Simulation summary

formula	space group	method	computed G₀W₀ quasiparticle gap (excitonic effects neglected) [eV]
rhombohedral rubidium niobium oxide (RbNbO3)	No. 160	G0W0@r²SCAN, before the exciton	4.35
SrPbAlNbO6	F-43m	G0W0@r²SCAN, before the exciton	4.73
KMgRhF6	P312	G0W0@r²SCAN, before the exciton	6.65
monoclinic Hg2BOF3	No. 8	G0W0@r²SCAN, before the exciton	4.23
NaSrP	P-62m	G0W0@r²SCAN, before the exciton	2.54
monoclinic GeF3	No. 4	G0W0@r²SCAN, before the exciton	7.89
triclinic NaPdPCl6	No. 2	G0W0@r²SCAN, before the exciton	4.18
RbCaF3	Pm-3m	G0W0@r²SCAN, before the exciton	11.12
orthorhombic SrHfSeS2	No. 62	G0W0@r²SCAN, before the exciton	1.56
tetragonal calcium lanthanum telluride (CaLa2Te4)	No. 122	G0W0@r²SCAN, before the exciton	2.21
tetragonal lithium bismuth fluoride (LiBiF4)	No. 88	G0W0@r²SCAN, before the exciton	7.91
hexagonal RbPb(CO3)F	No. 187	G0W0@r²SCAN, before the exciton	5.70
rhombohedral W2PSe4Cl3	No. 146	G0W0@r²SCAN, before the exciton	2.08
rhombohedral AgC4N3	No. 167	G0W0@r²SCAN, before the exciton	4.75
tetragonal thallium barium niobium oxide (TlBa2NbO6)	No. 87	G0W0@r²SCAN, before the exciton	3.61
rhombohedral ScAlCO	No. 166	G0W0@r²SCAN, before the exciton	1.53